Computed values

Pb2Zr3O8 in C2/m / DFT (r2SCAN) / modulus of rigidity (G): 34 GPa / Young modulus: 88 GPa
nevskite (BiSe) / rev-vdW-DF2 / elongation of the equilibrium crystal habit: 1 / flatness of the Wulff construction: 2.94 / area fraction of the dominant facet family in the Wulff shape: 58 % / Wulff-averaged surface energy: 0.31 J/m2 / energy of formation of a 5 nm nanocrystal: -0.225 eV/atom / sphericity of the Wulff shape: 0.76
Ca3La3Pt4 in R-3 / r²SCAN+rVV10 / Wulff-averaged surface energy: 0.946 J/m2 / area fraction of the dominant facet family in the Wulff shape: 38 % / flatness of the Wulff construction: 1 / elongation of the equilibrium crystal habit: 1.05 / sphericity of the Wulff shape: 0.95 / energy of formation of a 5 nm nanocrystal: -0.767 eV/atom
Dy2Pd2Si3 in Cmcm, (112) surface / RPBE / energy of adsorption of CO (GGA-RPBE): -0.74 eV
ThCoSi2 in Cmcm / DFT (r2SCAN) / E_form: -0.8 eV/atom
Sr4FeO6 in C2/c, (010) surface / DFT (r2SCAN) (remark: on (010), C next to Sr, H to O) / r2SCAN dissociative adsorption energy of CH4 (adjacent fragments): 0.88 eV
SrLa2Ta2N6 in I4/mmm, (103) surface / DFT (r2SCAN) / surface energy γ: 1.1 J/m2
Mg3Ag4Ga in R-3m / DFT (r2SCAN) / bulk modulus K: 77 GPa